Computed values

At the PBEsol at r2SCAN's lattice level, W on Hf's site next to interstitial O in HfZrO4 (space group Pc) (polar orthorhombic phase, Hf and Zr in alternate (001) planes, charge 0, at a 3-fold site of O, C1 symmetry) shows a bond length O-W (at the defect) of 1.829 Å.